DFT results

gas-phase reaction Zn(OEt)2 + H2O → Zn(OH)(OEt) + EtOH | transition-state theory on CCSD(T)//PBE0-D3(BJ) (remark: not checked against measurements; the saddle lies below the separated products; the reactants first form a complex; the barrier from the reactants' complex may be much higher) | log10(k′/s⁻¹), with k′ the pseudo-first-order rate constant at 100 Pa co-reactant and 200 °C: 5.0 | log10(k′/s⁻¹), with k′ the pseudo-first-order rate constant at 100 Pa co-reactant and 300 °C: 4.5 | log10(k′/s⁻¹), with k′ the pseudo-first-order rate constant at 100 Pa co-reactant and 400 °C: 4.2
an isolated pair of neutral Cu and Se atoms, lowest electronic state found, spin-unrestricted | scalar-relativistic r2SCAN | spin-squared expectation value ⟨S²⟩ at 2 Å: 0.76
amorphous multicomponent oxide with In, Ga and Zn cations in a mole ratio of 4:2:3, O atom (bonded to 3 In at 2.12 to 2.21 Å), quenched sample no. 6, free of defects | HSE06 on r2SCAN geometries (remark: such values missed their lab check; a learned potential made the glass) | ¹⁷O quadrupolar coupling constant C_Q: 4.34 MHz
amorphous InGaZnO4 of low density (5.24 g/cm³), 24 Zn atoms, defect-free, quenched sample 3 | r2SCAN (remark: not checked against measurements; a learned potential made the glass) | width (standard deviation) of the distribution of initial-state 1s shifts over zinc atoms: 0.36 eV | most negative initial-state Zn 1s XPS chemical shift from the mean binding energy: -0.87 eV | maximum initial-state Zn 1s binding-energy shift relative to the mean over these atoms: 0.80 eV